DFT results

rhombohedral AgBiSe₂, pressure: 1.5 GPa by MN12-L => median energy of the optical transitions 2.670 eV
Y₃AsS₃ (space group Cm, No. 8), lattice parameters set to In₃AsS₃ values by r²SCAN => median energy of the optical transitions 5.124 eV